Relaxed structures from a DFT study of Au on Ga's site at the Ga core of the Frank partial of vacancy type in GaAs (F-43m)

They can include metastable forms and reference structures, such as a clean host or a free molecule. Learned potentials proposed many of the starting structures, and made any amorphous part.

The defect in the dipole's cell (As308AuGa307, charge -2), relaxed in r2SCAN:
616
Lattice="21.3215 -21.2769 -1.8854 20.0624 21.2769 1.9412 0 0 16.0337" pbc="T T T"
Ga 26.284 -11.031 0.036
As 26.288 -8.579 0.047
Ga 28.53 -7.58 0.025
As 33.094 -7.519 0.007
Ga 7.859 -6.635 0.04
Ga 35.271 -6.276 0.048
Ga 24.026 -4.507 0.05
As 7.908 -4.165 0.03
As 35.289 -3.744 0.032
Ga 10.272 -3.612 -0.031
Ga 3.347 -2.954 0.027
Ga 37.635 -2.852 0.046
As 24.172 -2.076 0.046
Ga 26.5 -1.229 0.026
As 3.493 -0.468 0.039
As 37.709 -0.353 0.039
As 19.1 -18.342 0.081
Ga 21.483 -17.578 0.088
As 21.578 -15.115 0.071
Ga 23.934 -14.333 0.061
Ga 16.959 -14.073 0.071
As 23.965 -11.872 0.055
As 17.009 -11.612 0.068
Ga 19.354 -10.931 0.065
Ga 12.425 -10.394 0.073
As 19.386 -8.483 0.066
As 12.441 -7.939 0.088
Ga 21.709 -7.736 0.059
Ga 14.811 -7.383 0.06
As 21.722 -5.292 0.061
As 28.502 -5.18 0.059
As 14.844 -4.953 0.065
Ga 17.193 -4.326 0.075
As 17.246 -1.909 0.101
Ga 19.565 -1.177 0.084
Ga 12.697 -0.593 0.101
Ga 30.592 -3.93 0.213
Ga 14.959 2.112 0.223
Au 30.21 -1.578 0.317
As 12.601 1.737 0.876
Ga 9.473 7.567 1.79
As 7.356 6.186 1.942
As 14.095 7.644 1.926
As 9.531 10.02 1.882
Ga 11.701 11.292 1.896
Ga 27.455 -14.284 2.039
As 27.47 -11.787 2.046
Ga 29.682 -10.619 2.022
As 29.754 -8.171 2.043
As 4.499 -3.831 2.029
Ga 6.887 -3.16 2.032
Ga 34.059 -2.99 2.039
As 7.167 -0.647 2.023
As 34.047 -0.3 2.022
Ga 4.807 0.322 2.019
Ga 38.947 0.451 2.042
Ga 31.923 1.177 2.017
Ga 25.321 1.929 2.039
As 4.963 2.823 2.009
Ga 7.371 3.614 2.018
As 32.199 3.618 2.019
Ga 34.577 4.085 2.012
As 25.312 4.346 2.023
As 18.541 4.52 2.047
Ga 27.656 4.93 2.011
Ga 20.832 5.297 2.028
As 34.671 6.564 2.002
As 27.722 7.367 1.999
As 20.847 7.738 1.993
Ga 30.099 7.877 1.994
Ga 23.163 8.474 1.994
Ga 16.338 8.577 1.964
As 30.118 10.335 1.992
As 23.185 10.921 1.979
As 16.306 11.018 1.951
Ga 25.524 11.605 1.983
Ga 18.61 11.863 1.963
As 25.557 14.055 1.974
As 18.634 14.319 1.952
Ga 20.972 15.104 1.962
As 21.041 17.564 1.954
As 22.674 -18.405 2.098
Ga 17.929 -17.492 2.085
As 25.114 -15.144 2.068
As 18.058 -15.01 2.074
Ga 20.416 -14.276 2.077
As 20.473 -11.814 2.07
As 13.542 -11.326 2.067
Ga 22.808 -11.044 2.062
Ga 15.895 -10.709 2.073
As 22.829 -8.592 2.063
As 15.92 -8.258 2.076
Ga 25.136 -7.77 2.054
As 8.952 -7.56 2.051
Ga 18.269 -7.617 2.072
Ga 11.302 -6.958 2.063
Ga 31.962 -6.94 2.057
As 25.111 -5.33 2.066
As 18.296 -5.181 2.078
As 11.318 -4.474 2.07
As 32.03 -4.51 2.078
Ga 20.614 -4.448 2.07
Ga 27.36 -4.41 2.069
Ga 13.728 -4.112 2.07
As 20.707 -2.014 2.071
As 27.475 -1.991 2.148
As 13.7 -1.718 2.079
Ga 23.031 -1.261 2.061
Ga 16.08 -1.078 2.088
As 23.001 1.172 2.052
As 16.26 1.313 2.099
Ga 18.53 2.089 2.069
Ga 13.997 5.252 2.132
As 11.571 4.74 2.538
Ga 29.845 -1.756 2.846
As 12.746 1.498 3.391
As 10.848 6.876 3.666
Ga 30.603 -3.791 3.927
As 30.533 0.425 3.883
Ga 12.9 8.267 3.91
As 12.889 10.695 3.93
As 15.148 14.239 3.942
As 17.5 17.597 3.943
As 19.968 20.877 3.943
As 12.441 -7.932 4.043
Ga 28.527 -7.529 4.04
Ga 3.347 -2.956 4.025
As 3.497 -0.472 3.998
As 37.712 -0.357 4.044
Ga 1.157 0.398 3.992
Ga 35.353 0.497 3.998
Ga 15.045 2.106 4.034
As 8.551 2.617 4.047
As 35.617 3.044 4.014
Ga 3.741 3.656 3.995
As 28.74 4.075 4.019
As 21.919 4.447 4.039
Ga 31.117 4.512 4.036
Ga 24.23 5.18 4.039
Ga 17.436 5.341 4.05
As 31.197 6.966 4.014
Ga 33.567 7.488 4.013
As 24.272 7.616 3.998
As 17.44 7.774 3.989
Ga 26.611 8.276 3.983
Ga 19.736 8.582 3.998
As 26.637 10.712 3.982
As 19.747 11.031 3.974
Ga 29.009 11.256 3.994
Ga 15.126 11.762 3.953
Ga 22.073 11.795 3.98
As 22.116 14.253 3.969
Ga 24.467 14.971 3.979
Ga 17.461 15.127 3.954
Ga 19.864 18.398 3.953
As 19.102 -18.344 4.094
Ga 21.486 -17.581 4.103
As 21.577 -15.117 4.083
Ga 23.933 -14.334 4.076
Ga 16.928 -14.113 4.075
As 23.962 -11.87 4.067
As 16.99 -11.645 4.073
Ga 19.337 -10.952 4.074
Ga 26.278 -11.02 4.052
Ga 12.428 -10.388 4.056
As 26.294 -8.561 4.056
As 19.372 -8.502 4.075
Ga 21.695 -7.754 4.07
As 33.106 -7.54 4.089
Ga 14.807 -7.367 4.086
Ga 7.85 -6.629 4.054
Ga 35.277 -6.28 4.061
As 21.7 -5.312 4.078
As 28.531 -5.129 4.063
As 14.833 -4.93 4.097
Ga 24 -4.53 4.08
Ga 17.186 -4.325 4.082
As 7.893 -4.156 4.061
As 35.293 -3.75 4.054
Ga 37.637 -2.856 4.063
As 24.061 -2.1 4.119
As 17.242 -1.906 4.07
Ga 19.56 -1.171 4.06
Ga 12.702 -0.786 4.137
Ga 8.242 0.118 4.148
As 26.38 1.125 4.069
As 19.567 1.261 4.098
Ga 21.873 2.008 4.057
As 15.174 4.498 4.092
Ga 10.262 -3.636 4.176
Ga 26.345 -1.264 4.163
Ga 11.028 3.091 4.254
Ga 28.638 1.748 4.74
As 10.345 -1.218 4.816
Ga 9.557 7.327 5.792
As 9.594 9.866 5.839
Ga 31.889 0.785 5.93
As 7.345 6.149 5.905
As 13.996 7.512 5.945
As 27.487 -11.797 6.042
Ga 29.716 -10.655 5.961
As 29.774 -8.18 6.01
Ga 31.878 -6.738 6.02
As 31.846 -4.216 6.007
As 4.463 -3.845 6.038
Ga 34.053 -2.962 6.043
As 34.127 -0.352 6.018
Ga 4.66 0.343 6.029
As 4.947 2.824 5.998
As 32.132 3.367 5.986
Ga 7.371 3.605 6.019
Ga 34.5 4 6.011
As 25.338 4.334 6.032
Ga 27.676 5.03 5.998
Ga 20.814 5.287 6.044
As 34.634 6.497 6.014
As 27.707 7.438 5.998
As 20.857 7.731 5.998
Ga 30.096 7.893 6.011
Ga 16.25 8.508 5.984
Ga 23.17 8.476 5.999
As 30.122 10.346 6.004
As 23.185 10.92 5.986
As 16.282 10.972 5.963
Ga 11.702 11.262 5.959
Ga 25.528 11.587 5.991
Ga 18.589 11.84 5.974
As 25.555 14.042 5.986
As 18.624 14.304 5.961
Ga 20.964 15.096 5.969
As 21.039 17.559 5.959
As 22.687 -18.404 6.11
Ga 17.918 -17.495 6.091
As 25.133 -15.144 6.077
As 18.049 -15.013 6.083
Ga 20.408 -14.277 6.083
Ga 27.491 -14.302 6.051
As 20.47 -11.814 6.078
As 13.524 -11.321 6.071
Ga 22.805 -11.04 6.071
Ga 15.885 -10.734 6.076
As 22.835 -8.585 6.073
As 15.913 -8.288 6.078
Ga 25.146 -7.756 6.061
As 8.964 -7.564 6.057
Ga 18.257 -7.631 6.08
Ga 11.35 -7.087 6.074
As 25.147 -5.314 6.074
As 18.278 -5.197 6.086
As 11.403 -4.658 6.084
Ga 20.592 -4.463 6.081
Ga 27.409 -4.372 6.084
Ga 13.74 -4.009 6.103
Ga 6.829 -3.161 6.062
As 20.615 -2.028 6.091
As 13.848 -1.565 6.144
Ga 22.92 -1.266 6.095
Ga 16.199 -1.036 6.091
As 6.918 -0.631 6.084
Ga 38.952 0.449 6.051
As 22.941 1.164 6.066
As 16.058 1.366 6.14
Ga 25.231 1.9 6.06
Ga 18.394 2.104 6.086
As 18.511 4.531 6.074
Ga 13.901 5.065 6.079
As 27.651 -1.963 6.161
As 12.107 3.425 6.39
Ga 28.608 1.781 7.228
As 10.377 -1.181 7.343
As 10.703 6.854 7.848
Ga 28.545 -7.61 8.037
As 33.056 -7.44 8.036
As 7.909 -4.163 8.046
Ga 10.273 -3.611 7.985
Ga 3.348 -2.953 8.045
Ga 29.488 -1.704 7.972
Ga 8.329 0.214 7.964
Ga 1.155 0.399 8.031
As 30.542 0.468 7.982
Ga 35.337 0.5 8.043
As 26.397 1.106 8.041
As 8.581 2.824 8.047
As 35.603 3.036 8.02
Ga 3.763 3.657 8.004
As 28.725 4.085 7.987
As 21.923 4.449 8.044
Ga 31.113 4.443 7.981
Ga 24.231 5.186 8.017
As 31.197 6.918 7.999
Ga 33.554 7.484 8.012
As 24.267 7.619 8.01
As 17.449 7.773 7.985
Ga 12.841 8.173 7.953
Ga 26.609 8.264 8.017
Ga 19.743 8.579 7.992
As 12.892 10.625 7.961
As 26.633 10.703 8.002
As 19.747 11.028 7.98
Ga 29.001 11.258 8.003
Ga 15.115 11.747 7.963
Ga 22.071 11.791 7.986
As 15.146 14.233 7.957
As 22.107 14.247 7.977
Ga 24.454 14.962 7.982
Ga 17.461 15.123 7.965
As 17.507 17.595 7.955
Ga 19.874 18.401 7.963
As 19.991 20.88 7.953
As 19.099 -18.344 8.096
Ga 21.483 -17.578 8.104
As 21.577 -15.115 8.086
Ga 23.934 -14.332 8.077
Ga 16.933 -14.105 8.088
As 23.966 -11.871 8.07
As 16.992 -11.638 8.084
Ga 26.286 -11.031 8.052
Ga 19.338 -10.95 8.082
Ga 12.42 -10.402 8.087
As 26.292 -8.578 8.059
As 19.371 -8.501 8.084
As 12.436 -7.945 8.103
Ga 21.695 -7.754 8.078
Ga 14.805 -7.39 8.076
Ga 7.858 -6.632 8.056
Ga 35.266 -6.263 8.066
As 21.7 -5.313 8.083
As 28.528 -5.212 8.061
As 14.837 -4.958 8.082
Ga 24.002 -4.537 8.078
Ga 17.183 -4.331 8.092
Ga 30.557 -3.846 8.06
As 35.275 -3.739 8.058
Ga 37.629 -2.856 8.066
As 24.03 -2.108 8.101
As 17.219 -1.912 8.116
Ga 26.311 -1.296 8.08
Ga 19.527 -1.174 8.104
Ga 12.699 -0.592 8.115
As 3.493 -0.468 8.057
As 37.701 -0.357 8.055
As 19.565 1.257 8.064
Ga 21.867 2.012 8.067
As 15.114 4.513 8.124
Ga 17.391 5.343 8.084
Ga 14.96 2.11 8.24
Ga 10.731 4.354 8.165
As 12.602 1.737 8.893
Ga 9.474 7.573 9.806
As 9.533 10.029 9.894
Ga 11.683 11.346 9.925
Ga 29.69 -10.621 10.037
As 4.502 -3.832 10.046
Ga 6.889 -3.16 10.049
As 7.169 -0.647 10.04
As 34.06 -0.315 10.047
Ga 4.808 0.323 10.036
Ga 31.843 0.962 10.019
Ga 25.318 1.936 10.049
As 4.965 2.823 10.026
As 32.142 3.459 10.01
Ga 7.372 3.615 10.036
Ga 34.524 4.019 10.024
As 25.301 4.349 10.038
Ga 27.649 4.913 10.013
Ga 20.83 5.299 10.047
As 7.357 6.189 9.958
As 34.64 6.512 10.019
As 27.72 7.354 10.004
As 14.103 7.634 9.955
As 20.846 7.74 10.01
Ga 30.095 7.867 10
Ga 23.16 8.478 10.011
Ga 16.343 8.576 9.985
As 30.114 10.327 10.002
As 23.185 10.924 9.995
As 16.311 11.018 9.973
Ga 25.523 11.607 9.994
Ga 18.614 11.862 9.982
As 25.557 14.056 9.988
As 18.636 14.318 9.973
Ga 20.973 15.103 9.981
As 21.042 17.564 9.974
As 22.673 -18.405 10.114
Ga 17.929 -17.491 10.099
As 25.114 -15.144 10.084
As 18.058 -15.009 10.091
Ga 20.417 -14.274 10.091
Ga 27.456 -14.283 10.055
As 20.477 -11.81 10.085
As 27.473 -11.784 10.062
As 13.541 -11.328 10.08
Ga 22.814 -11.037 10.077
Ga 15.893 -10.711 10.087
As 22.843 -8.581 10.077
As 15.916 -8.262 10.092
As 29.767 -8.166 10.058
Ga 25.155 -7.751 10.066
As 8.951 -7.559 10.065
Ga 18.264 -7.621 10.088
Ga 11.301 -6.958 10.078
Ga 31.899 -6.777 10.061
As 25.16 -5.305 10.073
As 18.287 -5.186 10.096
As 11.316 -4.474 10.087
Ga 20.603 -4.454 10.09
Ga 27.427 -4.361 10.058
As 31.889 -4.275 10.063
Ga 13.726 -4.112 10.087
Ga 34.051 -2.947 10.061
As 20.644 -2.017 10.098
As 27.728 -1.939 10.071
As 13.695 -1.718 10.099
Ga 22.942 -1.25 10.094
Ga 16.072 -1.079 10.111
Ga 38.942 0.451 10.058
As 22.992 1.179 10.07
As 16.258 1.31 10.117
Ga 18.527 2.09 10.09
As 18.541 4.52 10.066
Ga 14 5.245 10.156
As 11.572 4.743 10.558
As 12.745 1.498 11.409
As 10.848 6.882 11.683
Ga 12.896 8.28 11.923
As 12.886 10.713 11.939
Ga 3.348 -2.957 12.041
As 3.497 -0.472 12.014
Ga 1.156 0.398 12.008
Ga 35.352 0.506 12.048
As 35.615 3.047 12.033
Ga 3.742 3.656 12.011
As 28.733 4.117 12.04
Ga 31.119 4.503 12.013
As 31.201 6.959 12.01
Ga 33.568 7.487 12.024
As 24.272 7.62 12.013
As 17.444 7.773 12.008
Ga 26.609 8.281 11.984
Ga 19.74 8.582 12.017
As 26.636 10.716 11.991
As 19.751 11.031 11.992
Ga 29.01 11.257 12.005
Ga 15.127 11.77 11.97
Ga 22.076 11.795 11.998
As 15.142 14.246 11.96
As 22.118 14.253 11.987
Ga 24.47 14.97 11.995
Ga 17.458 15.127 11.971
As 17.495 17.597 11.962
Ga 19.862 18.399 11.971
As 19.964 20.877 11.959
As 19.102 -18.341 12.109
Ga 21.485 -17.58 12.118
As 21.578 -15.116 12.099
Ga 23.933 -14.335 12.092
Ga 16.95 -14.088 12.093
As 23.961 -11.871 12.083
As 17.004 -11.625 12.089
Ga 26.276 -11.028 12.068
Ga 19.349 -10.939 12.09
Ga 12.432 -10.381 12.069
As 26.286 -8.572 12.073
As 19.381 -8.492 12.09
As 12.443 -7.926 12.059
Ga 21.705 -7.747 12.084
Ga 28.523 -7.574 12.053
As 33.069 -7.472 12.067
Ga 14.809 -7.363 12.102
Ga 7.852 -6.631 12.071
Ga 35.267 -6.265 12.075
As 21.713 -5.307 12.089
As 28.517 -5.184 12.062
As 14.833 -4.928 12.115
Ga 24.017 -4.533 12.08
Ga 17.186 -4.323 12.102
As 7.894 -4.158 12.078
Ga 30.572 -3.859 12.079
As 35.27 -3.738 12.072
Ga 37.624 -2.854 12.078
As 24.067 -2.104 12.075
As 17.233 -1.905 12.099
Ga 26.357 -1.291 12.098
Ga 19.546 -1.167 12.097
As 37.708 -0.355 12.061
As 30.544 0.509 12.06
As 26.393 1.111 12.062
As 19.568 1.264 12.12
Ga 21.875 2.013 12.077
Ga 15.045 2.099 12.054
As 8.551 2.618 12.064
As 15.179 4.489 12.113
As 21.918 4.451 12.058
Ga 24.229 5.185 12.058
Ga 17.439 5.34 12.07
Ga 10.262 -3.636 12.194
Ga 29.549 -1.691 12.181
Ga 12.701 -0.785 12.158
Ga 8.242 0.118 12.166
Ga 11.027 3.092 12.272
As 10.345 -1.218 12.836
Ga 28.603 1.822 12.809
Ga 9.557 7.334 13.808
As 7.344 6.151 13.921
As 13.998 7.509 13.949
As 9.595 9.877 13.859
Ga 11.686 11.312 13.946
Ga 29.715 -10.654 13.986
As 29.768 -8.181 14.039
As 27.73 -1.957 14.022
Ga 4.659 0.343 14.045
Ga 31.969 0.961 14.033
As 4.946 2.825 14.015
As 32.18 3.49 13.994
Ga 7.371 3.606 14.036
Ga 34.543 4.058 14.03
As 25.349 4.336 14.041
Ga 27.671 5.082 14.015
As 34.66 6.541 14.033
As 27.706 7.479 14.008
As 20.861 7.731 14.017
Ga 30.102 7.902 14.014
Ga 16.251 8.509 13.998
Ga 23.174 8.476 14.018
As 30.126 10.354 14.012
As 23.188 10.92 14.004
As 16.284 10.972 13.976
Ga 25.53 11.585 14.006
Ga 18.591 11.84 13.99
As 25.557 14.041 14.002
As 18.625 14.304 13.977
Ga 20.965 15.096 13.985
As 21.039 17.559 13.974
As 22.686 -18.403 14.127
Ga 17.925 -17.487 14.109
As 25.133 -15.144 14.093
As 18.06 -15.002 14.101
Ga 20.417 -14.271 14.101
Ga 27.49 -14.302 14.068
As 20.477 -11.806 14.095
As 27.486 -11.798 14.06
As 13.537 -11.294 14.088
Ga 22.811 -11.034 14.089
Ga 15.899 -10.715 14.093
As 22.842 -8.578 14.088
As 15.924 -8.272 14.094
Ga 25.152 -7.749 14.081
As 8.966 -7.565 14.074
Ga 18.27 -7.618 14.096
Ga 11.352 -7.085 14.092
Ga 31.888 -6.77 14.068
As 25.163 -5.304 14.084
As 18.291 -5.186 14.101
As 11.404 -4.657 14.102
Ga 20.608 -4.453 14.093
Ga 27.43 -4.367 14.068
As 31.847 -4.274 14.123
Ga 13.741 -4.007 14.122
As 4.464 -3.847 14.055
Ga 6.829 -3.162 14.079
Ga 34.025 -2.97 14.075
As 20.662 -2.02 14.102
Ga 22.985 -1.267 14.101
Ga 16.2 -1.037 14.12
As 6.918 -0.632 14.1
As 34.123 -0.331 14.052
Ga 38.954 0.452 14.069
As 22.959 1.166 14.078
Ga 25.251 1.897 14.06
Ga 18.397 2.104 14.107
As 18.514 4.531 14.094
Ga 13.901 5.063 14.092
Ga 20.818 5.287 14.065
As 13.848 -1.564 14.167
As 16.061 1.365 14.161
As 12.107 3.423 14.407
Ga 28.632 1.877 15.281
As 10.375 -1.181 15.362
As 10.702 6.856 15.863
Ga 12.838 8.178 15.947
As 12.888 10.631 15.938
Ga 8.327 0.214 15.981
Ga 1.156 0.4 16.047
As 30.647 0.78 16.035
As 35.612 3.056 16.04
Ga 3.762 3.657 16.02
As 28.738 4.179 16.003
Ga 31.136 4.513 16.003
Ga 24.24 5.179 16.034
As 31.209 6.973 16.015
Ga 33.571 7.518 16.03
As 24.272 7.615 16.028
As 17.449 7.774 16
Ga 26.61 8.273 16.041
Ga 19.744 8.579 16.01
As 26.635 10.709 16.023
As 19.747 11.028 15.997
Ga 29.005 11.256 16.019
Ga 15.113 11.749 15.972
Ga 22.072 11.79 16.004
As 15.143 14.234 15.964
As 22.107 14.246 15.994
Ga 24.455 14.96 16
Ga 17.459 15.125 15.976
As 17.505 17.597 15.966
Ga 19.873 18.402 15.976
As 19.992 20.881 15.968
Ga 35.347 0.506 16.073
As 26.434 1.157 16.055
As 19.575 1.256 16.079
Ga 21.88 2.007 16.082
As 8.58 2.825 16.063
As 21.931 4.445 16.062
As 15.114 4.515 16.138
Ga 17.391 5.344 16.101
Ga 10.73 4.355 16.178
